{"formula": "MgO", "sg": "Fm-3m", "xc": "DFT (PBEsol)", "harmonic average of the effective mass of holes over crystal directions [mₑ]": 0.838}
{"formula": "Mg2Co3Ni3C2", "sg": "Pmmm", "xc": "DFT (PBEsol)", "V/N [Å³/atom]": 10.5}
{"formula": "BaSrNb2O6", "sg": "P4/mmm", "case": "at 5 GPa", "xc": "MS2", "density of states within about 0.2 eV of the Fermi energy [states/eV per atom]": 0.251}
{"formula": "RuCo", "sg": "P3m1, #156", "case": "+1.6% [0001] uniaxial strain, lateral dimensions fixed", "xc": "DFT (PBEsol)", "net magnetic moment μ [μB per atom]": 0.60}
{"formula": "MgSb2TiS6", "sg": "R3, #146", "xc": "r2SCAN meta-GGA", "remark": "doubtful: it includes the strain energy of another functional's geometry", "formation energy from the elements [eV atom⁻¹]": -0.89}
{"formula": "Zn3SeTe2", "sg": "P3m1, #156", "case": "ε_biax = -1% in the (0001) plane", "xc": "SevenNet-0 (machine-learned potential)", "V/N [Å³/atom]": 27.2}
{"formula": "ordered GaSb0.25As0.75", "sg": "P-43m, #215", "xc": "GFN1-xTB (tight binding)", "G_VRH [GPa]": 21.73, "modulus of elasticity (Hill average) [GPa]": 57.83, "elastic modulus C11 [GPa]": 79.48, "elastic modulus C12 [GPa]": 45.67, "elastic modulus C44 [GPa]": 25.70, "Poisson's ratio from the Hill-averaged bulk and shear moduli": 0.331}
{"formula": "NbReS2Se2", "sg": "Cm, #8", "xc": "PBE+D3(BJ)", "V/N [Å³/atom]": 18.7}
{"formula": "Nb3AlC2", "sg": "P6_3/mmc, #194", "xc": "MACE-MPA-0 (machine-learned potential)", "V/N [Å³/atom]": 13.7}
{"formula": "Ti2NbTaSi4", "sg": "Pmmm", "case": "-0.8% biaxial strain in the (010) plane", "xc": "rSCAN", "remark": "doubtful: the k-mesh, or the interpolation on it, may be too coarse", "density of states within about 0.2 eV of the Fermi energy [states/eV per atom]": 0.457}
{"formula": "CoPtCu6", "sg": "P-6m2", "case": "-1.5% biaxial strain in the (0001) plane", "xc": "DFT (PBE)", "net magnetic moment μ [μB per atom]": 0.19}
{"formula": "GeSi2O6", "sg": "C222", "case": "-1.5% uniaxial strain along [001]", "xc": "DFT (PBEsol)", "V/N [Å³/atom]": 14.6}
{"formula": "ordered AlAs0.5Sb0.5", "sg": "R3m, #160", "case": "ε_biax = +0.5% in the (0001) plane", "xc": "DFT-LDA", "computed electronic band gap [eV]": 0.38}
{"formula": "CaCl2", "sg": "Fm-3m, #225", "case": "ε_biax = +3% in the (001) plane", "xc": "DFT (PBEsol)", "lowest optical phonon frequency at Γ (imaginary shown as negative) [1/cm]": 133.7, "one-third of the trace of the high-frequency dielectric tensor": 3.149, "directionally averaged long-wavelength refractive index": 1.775, "linear birefringence (e-ray index minus o-ray index)": -0.005, "experiment": "unstrained CaCl2 (Pnnm): refractive index 1.52 (at 589 nm, 298 K)"}
{"formula": "monoclinic HfO2", "sg": "P2_1/c, #14", "case": "+1.5% (001) biaxial strain, out-of-plane dimension fixed", "xc": "SevenNet-0 (machine-learned potential)", "strain energy [meV atom⁻¹]": 7.806, "mean biaxial stress (tension positive) [GPa]": 6.940}
{"formula": "InGaSeTe", "sg": "P3m1, #156", "xc": "r2SCAN+D3(BJ)", "computed minimum vertical band gap [eV]": 0.255}